{"compound": "germanium vacancy close to the Ge(001)/HfO₂ interface", "system": "4.7 Å into the Ge from interface 1, the upper (001) face of Ge against HfO2, at a site bonded to 4 Ge", "method": "HISS", "remark": "one site in one model; not converged with the cell's size; the same calculation in HSE06 missed its lab check", "thermodynamic transition level ε(0/-1) relative to the Ge valence band maximum [eV]": 0.29, "thermodynamic transition level ε(-1/-2) relative to the Ge valence band maximum [eV]": 0.40, "thermodynamic transition level ε(-2/-3) relative to the Ge valence band maximum [eV]": 0.93}
{"compound": "a-InGaO (In:Ga = 1:1)", "system": "Ga atom (bonded to 5 O; 2.61 Å from the defect) at an O vacancy with one H 2.4 Å away (charge -1; as H on metal; the missing O was bonded to 1 In and 2 Ga; the metals nearest to the vacant site are Ga at 1.3 Å, In at 1.9 Å, Ga at 2.2 Å, Ga at 3.6 Å and In at 3.6 Å)", "method": "LAK on r²SCAN geometries", "remark": "such values missed their lab check; a learned potential made the glass; metals trap two of the electrons, and in HSE06 such forms are almost never as stable as charge +1", "⁷¹Ga NMR quadrupolar coupling parameter C_Q [MHz]": -20.5}
{"compound": "single Co adatom at a densely packed step edge of Ir(100)", "method": "transition-state theory on r²SCAN+rVV10", "remark": "this method missed its lab check on barriers", "hop frequency per pathway on the terrace at 25 °C [s⁻¹]": 0.00044, "hop frequency per pathway on the terrace at 100 °C [s⁻¹]": 0.75, "hop frequency per pathway on the terrace at 250 °C [s⁻¹]": 3600, "hop frequency per pathway on the terrace at 400 °C [s⁻¹]": 400000}
{"compound": "dmap adsorbed on Al/Ni-terminated NiAl(110) precovered with 6.4 O per nm²", "system": "0.94 nm² cell, dmap: 1-dimethylamino-2-propoxide", "method": "r²SCAN+rVV10//rev-vdW-DF2", "remark": "the same calculation in rev-vdW-DF2 missed its lab check on clean surfaces; the search may have missed a lower arrangement of the layer", "formation energy relative to CH₄(g), H₂O(g), NH₃(g) and H₂(g) [eV]": 2.66, "ΔE_ads relative to the clean surface (positive = weaker adsorption) [eV]": -0.74}
{"compound": "gaseous Hf(iPr)(NMe2)3", "system": "name: tris(dimethylamido)(isopropyl)hafnium", "method": "G0W0@ωB97X-D3(BJ)//ωB97X-D3(BJ)", "remark": "not checked against measurements", "negative of the energy of occupied level 1 relative to vacuum, counted from the highest, degenerate levels grouped [eV]": 7.9, "negative of the energy of occupied level 2 relative to vacuum, counted from the highest, degenerate levels grouped [eV]": 8.4, "negative of the energy of occupied level 3 relative to vacuum, counted from the highest, degenerate levels grouped [eV]": 11.0, "negative of the energy of occupied level 4 relative to vacuum, counted from the highest, degenerate levels grouped [eV]": 11.0, "negative of the energy of occupied level 5 relative to vacuum, counted from the highest, degenerate levels grouped [eV]": 11.3, "negative of the energy of occupied level 6 relative to vacuum, counted from the highest, degenerate levels grouped [eV]": 11.4}
{"compound": "SiH3SiH2SiH2 adsorbed on Si-terminated tetragonal MoSi2(112) precovered with 8.1 Cl per nm²", "system": "1.24 nm² cell", "method": "rev-vdW-DF2", "remark": "this method missed its lab check on clean surfaces; the surface itself rearranges; the layer rearranges into a higher form than its reference, and a lower one may exist; the layer has a lower arrangement that the search missed; may include a further rebuilding of the surface", "ΔE_f [SiH₄(g)/H₂(g) reference] [eV]": 0.24, "ΔE_ads relative to the clean surface (positive = weaker adsorption) [eV]": 1.26}
{"compound": "α-quartz SiO2(0001) with 9.7 geminal silanols per nm², after replacing 9.7 OH per nm² by Cl", "system": "1.44 nm² cell", "method": "r²SCAN+rVV10", "remark": "a rebuilt layer, which a real surface needn't reach", "average Bader charge before modification on lifted surface Si bonded to 2 added Cl [e]": 3.35, "⟨q_Bader⟩ after modification, lifted surface Si bonded to 2 added Cl [e]": 3.22, "mean d(Si–O) of intact back bonds before modification (lifted surface Si bearing 2 added Cl) [angstrom]": 1.614, "mean d(Si–O) of intact back bonds after modification (lifted surface Si bearing 2 added Cl) [angstrom]": 1.610}
{"compound": "amorphous Ga-Zn oxide (Ga:Zn = 1:1)", "system": "O atom (bonded to 2 Ga and 2 Zn; to 1 Ga and 2 Zn without the defect; 3.10 Å from the defect) at interstitial H (charge -1; as H on metal; nearest metals Zn at 1.7 Å, Zn at 1.7 Å, Ga at 3.1 Å, Ga at 3.2 Å and Ga at 3.4 Å)", "method": "DFT (r2SCAN)", "remark": "not checked against measurements; a learned potential made the glass; usually not the lowest form at this charge; without the cell's charged background, about 0.2 eV higher per unit of positive charge; with the core hole its sign may differ", "ΔE_B(O 1s, initial state) with respect to the pristine-film O average [eV]": -0.16, "initial-state O 1s core-level binding energy shift relative to the same atom in the defect-free structure [eV]": -0.01}
{"compound": "monoclinic zirconium oxide", "system": "Hᵢ–Y_Zr center, charge -1, spin 1/2, about C1 symmetry, nucleus: Zr with 7 O at 2.03 to 2.29 Å, 3.32 Å from the atom with the most spin", "method": "hybrid DFT (HSE06)", "remark": "this charge is never the stable one", "∫(ρ↑ − ρ↓) dV over the atom's Voronoi cell [electrons]": 0.045, "s-projected spin magnetization within the atom's PAW sphere [electrons]": 0.003, "d contribution to the site's PAW-sphere spin magnetisation [electrons]": 0.030}
{"compound": "amorphous Si₃N₄ surface terminated with 4.3 NH₂ and 4.3 NH per nm²", "system": "etch step (*N)3Si(NH2) + HCl(g) → (*N)3SiCl + NH3(g) (HCl replacing NH2), at the Si that starts bonded to N at 1.73, N at 1.73, N at 1.79 and N at 1.79 Å, whose 1.73 Å bond breaks, 1.16 nm² cell", "method": "r²SCAN+rVV10", "remark": "one patch of a glass that a learned potential made; one site of one small amorphous model; the saddle covers only a later part of the step; the surface is metastable, as it has a lower form", "ΔE_ZPE of the transition state vs. separated reactants [eV]": 0.15}
{"compound": "clean Re(0001)", "system": "C atom (in C3H9Si; bonded to 3 H and Si, and to Re of the surface) of the adsorbed product of the step SiMe3(NMe2) → SiMe3* + NMe2*, coverage 0.95 per nm²", "method": "r²SCAN ΔSCF on r²SCAN+rVV10 geometries", "remark": "not checked against measurements; the product may have lower forms", "core-level C 1s binding-energy shift (relative to C bonded to 3 H and Si in gaseous SiMe3(NMe2), after adding the adsorbate-free surface's work function) [eV]": -0.96, "initial-state C 1s CLS (ref.: C bonded to 3 H and Si in gas-phase DMATMS, work function Φ of the adsorbate-free surface added) [eV]": 1.84, "C 1s binding energy shift due to final-state screening (reference: carbon attached to 3 H and one Si in an isolated SiMe3(NMe2) molecule, after addition of the work function of the surface without adsorbate) [eV]": -2.80}
{"compound": "silicon carbide (SiC)", "space_group": "P6₃mc", "system": "C_Si at the Si core of the vacancy-type Frank partial dislocation, 4H polytype, Burgers vector 1/4[0001], line along ⟨11-20⟩, fault plane (0001), lowest core structure found, one defect per 12.3 Å of line", "method": "dielectric-dependent r²SCAN hybrid on r²SCAN geometries", "remark": "the same calculation in r2SCAN missed its lab check in Si", "defect–dislocation binding energy for q = 0, positive for attraction [eV]": 1.79}